Ru(acac)3 adsorbed on Ru(0001) precovered with 12.6 Si per nm², 1.59 nm² cell, acac: acetylacetonate
functional: RPBE//rev-vdW-DF2
remark: the same calculation in rev-vdW-DF2 missed its lab check on clean surfaces; the surface itself rearranges; an adsorbed state may be short-lived; the layer has a lower arrangement that the search missed; the search may have missed a lower arrangement of the layer
adsorption energy E_ads (negative = bound): 0.40 eV